Calculated properties

We ran r²SCAN+rVV10 on a surface Si atom (bonded to H and 2 Si, and to C of the adsorbate; 1.6 Å below the adsorbate-free surface's top heavy atom) beside reacted acetylacetone (enol) (inserted into a surface Si-Si bond) on dimerized Si(100) (2×1) fully covered by NH2/H pairs, one per dimer, with the NH2 groups in line along one side of the row (at a coverage of 0.85/nm²) (remark: other products may be lower) and found that its bond length Si-H is 1.50 Å, its bond length Si-Si is 2.35 Å and its bond length Si-C (to the adsorbate) is 1.94 Å.
We ran r²SCAN+rVV10 on a surface Si atom (bonded to H and 3 O; 1.4 Å below the adsorbate-free surface's top heavy atom) beside reacted Si2H6 (split into H5Si2 (on O) and H (on Si)) on dried amorphous SiO2, with strained, exposed Si and 1.4 free OH per nm² (coverage 0.69 per nm²) (remark: one small patch, and a learned potential made the glass; the surface is metastable, as it has a lower form; other products may be lower) and found that its bond length Si-H is 1.47 Å, its shortest bond length Si-O is 1.62 Å and its longest bond length Si-O is 1.64 Å.
When a Si atom (in C6H16NSi; bonded to 2 H and N, and to Co and Si of the surface) of reacted SiH3(NiPr2) (split into C6H16NSi (on Co and Si) and H (on Co and Si)) on bare CoSi2(111) slab whose topmost trilayer is Si–Co–Si (at a coverage of 0.91/nm²) is calculated with r²SCAN+rVV10 (remark: other products may be lower), the bond length Si-H is 1.49 Å, the bond length Si-N is 1.85 Å, the bond length Si-Co (to the surface) is 2.27 Å, the bond length Si-Si (to the surface) is 2.59 Å and the height above the adsorbate-free surface's top heavy atom is 1.8 Å.
When a surface Si atom (bonded to H, Si and Ge, and to F of the adsorbate; level with the adsorbate-free surface's top heavy atom) beside reacted NF3 (split into F2N (on Ge) and F (on Si)) on Si0.5Ge0.5(100)(2×1) surface with one hydrogen atom bonded to each end of every dimer (at a coverage of 0.82/nm²) is calculated with r²SCAN+rVV10 (remark: one random arrangement of the alloy; other products may be lower), the bond length Si-H is 1.49 Å, the bond length Si-Si is 2.35 Å, the bond length Si-Ge is 2.38 Å and the bond length Si-F (to the adsorbate) is 1.61 Å.
We ran r²SCAN+rVV10 on a Si atom (in ClH2Si; bonded to 2 H and Cl, and to O of the surface) of reacted SiH2Cl2 (split into ClH2Si (on O and Zn) and Cl (on Ga)) on InGaZnO4 (amorphous, bare surface) (at a coverage of 0.86/nm²) (remark: one small patch, and a learned potential made the glass; other products may be lower) and found that its bond length Si-H is 1.47 Å, its bond length Si-Cl is 2.18 Å, its bond length Si-O (to the surface) is 1.59 Å and its height above the adsorbate-free surface's top heavy atom is 1.5 Å.
We ran r²SCAN+rVV10 on a Si atom (in Cl2HSi; bonded to H and 2 Cl, and to O of the surface) of reacted SiHCl3 (split into Cl2HSi (on Al and O) and Cl (on Al)) on bare, unpassivated (0001) surface of the α polymorph of Al2O3 (at a coverage of 0.73/nm²) (remark: other products may be lower) and found that its bond length Si-H is 1.46 Å, its shortest bond length Si-Cl is 2.14 Å, its longest bond length Si-Cl is 2.15 Å, its bond length Si-O (to the surface) is 1.58 Å and its height above the adsorbate-free surface's top heavy atom is 2.3 Å.
When a Si atom (in SiH; bonded to H, and to 2 Ru of the surface) of reacted SiH3Cl (split into SiH (on Ru), 2 × H (on Ru) and Cl (on Al and Ru)) on bare RuAl(110) (coverage 1.00 per nm²) is calculated with r²SCAN+rVV10 (remark: other products may be lower), the bond length Si-H is 1.49 Å, the bond length Si-Ru (to the surface) is 2.27 Å and the height above the adsorbate-free surface's top heavy atom is 1.8 Å.
We ran r²SCAN+rVV10 on a Si atom (bonded to H and 3 C) of intact adsorbed SiHMe3 on bare NiSi(010), in the setting Pnma, whose b is the shortest axis (coverage 0.89 per nm²) (remark: the thin slab distorts; the surface is metastable, as it has a lower form) and found that its bond length Si-H is 1.55 Å, its bond length Si-C is 1.86 Å and its height above the adsorbate-free surface's top heavy atom is 3.0 Å.
We ran r²SCAN+rVV10 on a Si atom (in C2H7NSi; bonded to H and N, and to 2 N of the surface) of the adsorbed product of the step N-H* + N-SiH(NMe2)2* → (N)2SiH(NMe2)* + HNMe2 (earlier: SiH(NMe2)3 binds at N-H and loses NMe2 as HNMe2) on NH2/NH-terminated β-Si3N4(0001) with 6.0 NH2 nm⁻² and 6.0 NH nm⁻² (at a coverage of 0.67/nm²) (remark: the product may have lower forms) and found that its bond length Si-H is 1.47 Å, its bond length Si-N is 1.73 Å, its shortest bond length Si-N (to the surface) is 1.73 Å, its longest bond length Si-N (to the surface) is 1.78 Å and its height above the adsorbate-free surface's top heavy atom is 0.1 Å.
We ran r²SCAN+rVV10 on a surface Si atom (bonded to H, Si and 4 Ti; level with the adsorbate-free surface's top heavy atom) beside reacted H2S (split into SH (on Si and Ti) and H (on Si and Ti)) on bare, unpassivated (001) surface of the C54 polymorph of TiSi2 (at a coverage of 0.64/nm²) (remark: the thin slab distorts; the surface is metastable, as it has a lower form; other products may be lower) and found that its bond length Si-H is 1.62 Å, its bond length Si-Si is 2.55 Å, its shortest bond length Si-Ti is 2.58 Å and its longest bond length Si-Ti is 3.04 Å.
We ran r²SCAN+rVV10 on a Si atom (in ClH2Si; bonded to 2 H and Cl, and to N of the surface) of reacted SiH2Cl2 (split into ClH2Si (on Al and N) and Cl (on Al)) on pristine AlN(10-10) (at a coverage of 1.08/nm²) (remark: other products may be lower) and found that its bond length Si-H is 1.47 Å, its bond length Si-Cl is 2.29 Å, its bond length Si-N (to the surface) is 1.73 Å and its height above the adsorbate-free surface's top heavy atom is 1.9 Å.